Computed values

At the rev-vdW-DF2 level, BiBr3(s) (P21/c molecular crystal with 4 formula units in the primitive unit cell) (remark: this method missed its lab check on differences between like compounds; the crystal's bond lengths may be wrong, to judge by measurements; the molecule's bonding changes as it leaves the crystal; this functional's sublimation energies depend on the pseudopotentials) shows a vibrationless sublimation energy Δ_subE at 0 K of 130.5 kJ/mol, a solid-to-gas enthalpy change at 298 K of 125.6 kJ/mol, a negative of the intermolecular contribution to the lattice energy (−U_inter) of 238.5 kJ/mol and an energy change upon gas-phase geometry optimization of a molecule extracted from the crystal of -108.0 kJ/mol. At the ωB97X-D3(BJ) level, gaseous ScH3⁻ (doublet, anion of: scandium trihydride) shows a harm. freq. (mode 1/6, ascending) of 175 cm⁻¹, a harm. freq. (mode 2/6, ascending) of 478 cm⁻¹, a harm. freq. (mode 3/6, ascending) of 479 cm⁻¹, a harm. freq. (mode 4/6, ascending) of 1204 cm⁻¹, a harm. freq. (mode 5/6, ascending) of 1207 cm⁻¹ and a harm. freq. (mode 6/6, ascending) of 1267 cm⁻¹. At the RPBE//rev-vdW-DF2 level, the Si-terminated MoSi2(10-11) slab (hexagonal bulk structure) with Mo(PF3) adsorbed (remark: the same calculation in rev-vdW-DF2 missed its lab check) shows a formation energy relative to Mo(s), HF(g), PH3(g) and H2(g) of -0.95 eV. According to r2SCAN on r2SCAN+rVV10 geometries, one triplet O2 molecule in porous organosilicate glass (SiCOH) with a CH3:Si ratio of 2:3 (Si27C18O45H54 model) (at the bottleneck of one simulation cell, centered 2.66 Å from the nearest atom of the unperturbed glass, shortest guest–host contact O···H 2.69 Å) (remark: not checked against measurements; the glass is a bond-switching model; the search can miss sites where the gas takes an electron or reacts; the top is approximate, as no saddle converged) has an activation energy of permeability (peak of the lowest-barrier path across the glass, gas-phase reference) of -0.02 eV and an energy barrier for diffusion along the easiest path through the glass (highest point minus lowest-energy site) of 0.05 eV. According to ωB97M-V/SMD//B3LYP-D4, the aqueous cleavage of the Si-H bond of Si(SiH3)(NH2)(OH)-H (a cluster model of silicon with nitrogen) by water (associative pathway in pure water, 3 extra explicit H2O) (remark: this method missed its lab check) has an electronic energy ΔE of the prereaction complex referenced to the free reactants of -33.7 kJ/mol, an electronic energy of the first transition structure (Si–O formation accompanied by 2 H transfers) measured from the reactants at infinite separation of 13.4 kJ/mol, an electronic energy change on forming the intermediate adduct from the isolated reactants of -59.4 kJ/mol, an electronic energy of the second transition state relative to the separated reactants (Si-H breaks and 2 H transfers) of 35.0 kJ/mol and an electronic energy of the post-reaction complex with respect to the separated reactants of -122.4 kJ/mol. At the r2SCAN+rVV10 level, the reaction BuPO3H2 → O2P(OH)Bu* + H* (by O-H scission; BuPO3H2 = butylphosphonic acid) on amorphous WO3 with 4.1 OH/nm² (model of the native oxide on W) (1.46 nm² of surface per supercell) (remark: one patch of a glass that a learned potential made) shows a transition-state Bader charge of the reacting W atom of 3.11 e and a transition-state Bader charge of the reacting H atom of 0.66 e. At the r2SCAN+rVV10 level, an O atom (bonded to S, and to Ti of the surface) of intact adsorbed MeSO3H on clean TiN(100) slab (at a coverage of 0.86/nm²) (remark: at best metastable, as a reacted form is lower) shows a d_O-S of 1.44 angstrom, an O–Ti(surf) bond length of 2.34 angstrom and a height z (z = 0 at the top heavy atom of the adsorbate-free surface) of 2.2 angstrom. According to DFT (LDA), tetragonal (P42/nmc) ZrO2 with Sr on 3.12% of the cation sites and compensating vacancies on 1.56% of the O sites (stress-free, one quasi-random Zr31SrO63 cell) (remark: not checked against measurements) has a mean electronic dielectric constant of 5.52. At the r2SCAN-D4//PBE0-D3(BJ) level, the gas-phase reaction AlMeCl2(thf) → AlMeCl2 + THF (thf: tetrahydrofuran) (remark: this method missed its lab check) shows a bond dissociation enthalpy at 298 K of 132.0 kJ/mol. According to r2SCAN+rVV10, H2 adsorbed on a full inhibitor layer of 1,2,4-triazole (bound by triazole + OH* → C2H2N3* + H2O; 2.7 per nm²) on amorphous Al2O3 with 7.2×10¹⁴ OH/cm² (1.11 nm² of surface per supercell) (remark: this method missed its lab check on layers' densities and losses; one patch of a glass that a learned potential made; the slab has a lower form) has an adsorption energy of the intact molecule, negative when bound of -0.08 eV. At the r2SCAN-D4/SMD//B3LYP-D4 level, Si–O bond cleavage in Si(OSiH3)2(OH)-OH (a cluster model of SiO2) by HF in aqueous solution (3 extra explicit H2O, [etchant] = 1 M, associative pathway) (remark: this method missed its lab check) shows a ΔG(separated reactants → reactant complex) at 25 °C of 8.9 kJ/mol, a Gibbs energy of activation for TS1 measured from the separated reactants (Si-F formation and H transfer, 25 °C) of 48.5 kJ/mol, a relative Gibbs energy of intermediate 1 (adduct, 25 °C, separated reactants = 0) of 35.6 kJ/mol, a Gibbs free energy of TS2 (2 H transfers) relative to the separated reactants at 25 °C of 42.6 kJ/mol, a free energy of intermediate 2 (an adduct) with respect to the isolated reactants at 25 °C of 20.7 kJ/mol and a free energy at 25 °C of the third activated complex (cleavage of the Si-O bond) with the separated reactants taken as zero of 35.1 kJ/mol. At the B2GP-PLYP-D3(BJ)//ωB97X-D3(BJ) level, the gas-phase dissociative electron attachment e⁻ + AlCl2(OtBu) → AlCl2⁻ + OtBu (remark: not checked against measurements) shows a thermodynamic energy threshold E_thr at 0 K of 2.75 eV. According to HSE06 + Boltzmann transport with a constant mean free path, MoNi4 [I4/m] (r2SCAN-relaxed structure) (remark: not checked against measurements) has an orbital MR (B ⊥ I, Bλ = 100 T nm, three-axis average) of 1.0 %, an orbital MR (B ⊥ I, Bλ = 1000 T nm, three-axis average) of 27 %, an orbital magnetoresistance with field parallel to current (average of three axes, B times mean free path = 100 T nm) of 0.62 % and an orbital magnetoresistance with field parallel to current (average of three axes, B times mean free path = 1000 T nm) of 23 %. At the r2SCAN on HSE06 geometries level, interstitial H next to interstitial O in alpha-quartz SiO2 [P3221] (charge 0, spin 1/2, about C1 symmetry, nucleus: Si with 5 O at 1.63 to 1.95 Å, 1.95 Å from the atom with the most spin) shows a Voronoi atomic spin population ρ of -0.010 electrons. According to r2SCAN+rVV10, single Ir atom on a freestanding h-BN sheet, one layer thick, with one B atom removed (relaxed adsorption geometry) has a Bader partial charge of iridium of 0.92 e, a Hirshfeld atomic spin moment, Ir of 0.00 Bohr magnetons, a total magnetisation of 0 Bohr magnetons and a closest Ir–N distance of 1.90 angstrom. At the RPA@PBEsol//r2SCAN+rVV10 level, H2O adsorbed on graphite(0001) (adsorbed as the whole molecule, 0.77 per square nanometre) shows a binding energy to the surface (negative if bound) of -0.09 eV.